crystal, space group, method, r2SCAN band gap with spin-orbit coupling [eV]
Ba8P5At, I-4, r2SCAN + spin-orbit coupling, 1.38
Ca2GeP2, P2_1/c, r2SCAN + spin-orbit coupling, 0.70
NaLiTlSb, F-43m, r2SCAN + spin-orbit coupling, 0.21
In2Cd3Br8, C2/m, r2SCAN + spin-orbit coupling, 2.58
LaCeAsO2, I4mm, r2SCAN + spin-orbit coupling, 0.12
Na2Al2O(BO3)2, P-31c, r2SCAN + spin-orbit coupling, 5.03
KGe, I41/acd, r2SCAN + spin-orbit coupling, 1.31
Al2InLiCl8, P-3m1, r2SCAN + spin-orbit coupling, 4.70
Nb4RbBr11, Pmma, r2SCAN + spin-orbit coupling, 0.49
C10H10ClNO3, P-1, r2SCAN + spin-orbit coupling, 2.42
BeAs2, C2/c, r2SCAN + spin-orbit coupling, 0.55
K3SbSe4, R3c, r2SCAN + spin-orbit coupling, 1.73